According to MS-B86bl, MgPb3Ga4O10 (P1) (remark: doubtful: it includes the strain energy of another functional's geometry) has a formation energy from the elements of -1.51 eV/atom.